Computed values

## cubic titanium monocarbide
LDA results
polycrystalline Poisson's ratio ν (Hill average): 0.217
longitudinal wave speed cL in a polycrystal: 10.28 km/s
transverse wave speed cT in a polycrystalline solid: 6.181 km/s
ΘD (elastic): 954.3 K
measured: Poisson's ratio 0.182 (rock salt), longitudinal speed of sound 10.12 km/s (ceramic, ultrasonic pulse-echo), transverse speed of sound 6.1 km/s (ceramic, 96% dense, pulse-echo ultrasonic), Debye temperature 923 K

## AlGaNP (Pmm2, #25), [100] axis strained uniaxially by +1%
TPSS results
calculated band gap: 0.00 eV

## AuCu2In3 (P-3m1, #164)
PET-OMat-S (machine-learned potential) results
bulk modulus B0: 65 GPa

## MoN3W2 (R32, #155), R32 configuration, 42% heteroatomic pairs
PBE results
DOS near EF (about ±0.4 eV): 0.532 states/eV per atom